First-principles data

crystal  case  method  remark  result
the reaction CH3OH* → CH3O* + H* on Ru(0001) precovered with 1.3 (Cp) per nm²  1.59 nm² cell  RPBE//rev-vdW-DF2  any barrier to entering the layer is left out  transition-state energy relative to the gas-phase reactant 0.71 eV
loss of one F atom from adsorbed MoF$_5$ to the Mo(110) surface, leaving MoF$_4$* and F*, at a fluorine precoverage of 10.7 atoms per nm²  1.12 nm² cell  optB88-vdW//rev-vdW-DF2  the same calculation in rev-vdW-DF2 missed its lab check on clean surfaces' barriers; the layer has a lower arrangement that the search missed; the layer rearranges into a higher form than its reference, and a lower one may exist  transition-state energy relative to the gas-phase reactant -2.42 eV; transition-state energy relative to that on the clean surface, both referenced to the gas phase 1.58 eV
the reaction Ir(cod)(Cp)* → Ir(cyclo[CCH2CH2CHCHCH2CH2CH])(Cp)* + H* on Ir(211) precovered with 1.6 (Cp) per nm²  1.82 nm² cell, cod: 1,5-cyclooctadiene  RPBE//rev-vdW-DF2  the barrier may be far too high, as the path may not begin at the reactant's lowest pose; any barrier to entering the layer is left out  transition-state energy relative to the gas-phase reactant 1.03 eV
BH$_3$* → BH$_2$* + H* on Rh(211) at an hfac precoverage of 1.7 nm⁻²  1.78 nm² cell, hfac: hexafluoroacetylacetonate  r2SCAN+rVV10//rev-vdW-DF2  the same calculation in rev-vdW-DF2 missed its lab check on clean surfaces' barriers; the layer has a lower arrangement that the search missed; the search may have missed a lower arrangement of the layer; any barrier to entering the layer is left out; the slab's lower magnetic state isn't used  transition-state energy relative to the gas-phase reactant -2.70 eV